Computed values

* monoclinic S (P2₁/c), [001] axis strained uniaxially by -1.2%: PET-OMAD-S+D3(BJ) (machine-learned potential) strain energy 0.145 meV per atom, applied uniaxial stress (σ > 0 for tension) -0.198 GPa
* InGa2Sc3N6 (Amm2), -2% biaxial strain in the (001) plane: DFT (r2SCAN) a-axis length 4.476 Å, lattice constant b 3.521 Å, length of lattice vector c 19.23 Å, theoretical density 5.185 g/cc, mean distance to the closest neighbouring atom 2.056 Å, shortest N–neighbor distance in the first coordination shell 1.988 Å
* monoclinic AgCd₂AlSe₄ (Cm): DFT (r2SCAN) mean atomic volume 27 Å³ per atom
* monoclinic Zn₂InAl₃O₈ (Cm): DFT (PBEsol) (remark: doubtful) reciprocal of the direction-averaged inverse hole effective mass 1.893 mₑ
* C4F6 (R-3m), +3% biaxial strain in the (0001) plane: r²SCAN+D3(BJ) (remark: doubtful: two programs disagree under rVV10) mean atomic volume 14 Å³ per atom
* monoclinic Bi₃SbSeTe₅ (Pm), -0.5% (001) biaxial strain: MACE-MPA-0+D3(BJ) (machine-learned potential) mean atomic volume 32 Å³ per atom
* monoclinic C₂H₆Hg (P2₁/c), at p = 1 GPa: rVV10 (remark: doubtful) reciprocal of the direction-averaged inverse hole effective mass 1.893 mₑ
* cubic URhSb (F4̄3m): DFT (PBEsol) elastic-constant Debye temperature TD 222.6 K
* rhombohedral Li₂MgCoN₂ (R3m): PET-OMat-S (machine-learned potential) (remark: not the ground state) elastic stiffness c44 96.19 GPa, ν (Hill average) 0.211, longitudinal acoustic velocity (polycrystalline average) 7.567 km/s, transverse wave speed cT in a polycrystalline solid 4.579 km/s, elastic-constant Debye temperature TD 706.7 K
* monoclinic Ru₂GeSi (P2₁): MACE-MPA-0 (machine-learned potential) bulk modulus B 166 GPa
* tetragonal Cs₂AuH₅ (I4mm), -3% (001) biaxial strain: PBEsol+D4 mean atomic volume 21 Å³ per atom
* tetragonal MoSn₂O₆ (P4₂/mnm): PET-OMat-S (machine-learned potential) softest optical mode frequency at q = 0 (negative if unstable) 90.89 cm^-1
* Mg3S2Te (P-3m1), -3% uniaxial strain along [11-20], other dimensions held: PBE0 calculated minimum vertical band gap 2.358 eV
* tetragonal Sc₂RuNi (P4/mmm): BEEF-vdW ΔEf -0.6 eV atom⁻¹
* tetragonal AgAuZnSiTe₄ (I4̄): DFT (r2SCAN) ΔEf -0.2 eV atom⁻¹
* cubic Zr₃TiO₈ (P4̄3m), at p = 2.5 GPa: DFT (r2SCAN) mean atomic volume 11 Å³ per atom
* CaAg2S2 (P-3m1), at 10 GPa: DFT-LDA photon energy at which the absorption coefficient reaches 10 μm⁻¹ 2.747 eV, optical reflectivity at a wavelength of 589 nm 26.62 %, index of refraction at 589 nm 3.095, extinction coefficient κ (λ = 589 nm) 0.320, index of refraction at 193 nm 2.035, extinction coefficient κ (λ = 193 nm) 1.711
* tetragonal TiCr₂Pd₉ (P4/mmm): hybrid DFT (HSE06) calculated E_gap 0.0 eV
* monoclinic WNb₁₀ (C2/m): DFT (r2SCAN) mean atomic volume 18 Å³ per atom
* triclinic C₆F₈O₄ (P1̄), at p = 3 GPa: r²SCAN+D3(BJ) calculated minimum vertical band gap 3.462 eV
* SrLaAgZn (Pm), Pm order with 75% unlike pairs: DFT (PBEsol) DOS near EF (about ±0.4 eV) 0.898 states/eV per atom, energy relative to the Amm2 ordering -7.120 meV per atom
* triclinic Ni₆Ag₂Sn₄BiSb (P1): DFT (r2SCAN) ΔEf -0.1 eV atom⁻¹
* orthorhombic Sc₆IrCo₅ (Cmmm), [001] axis strained uniaxially by +1.5%: hybrid DFT (HSE06) calculated E_gap 0.0 eV
* monoclinic Cu₄CoSi₂S₇ (C2): MACE-MPA-0 (machine-learned potential) (remark: not the ground state) G_Hill 30.51 GPa, Hill-averaged Young's modulus 80.36 GPa, ν (Hill average) 0.317, longitudinal acoustic velocity (polycrystalline average) 5.356 km/s, transverse wave speed cT in a polycrystalline solid 2.773 km/s, elastic-constant Debye temperature TD 354.3 K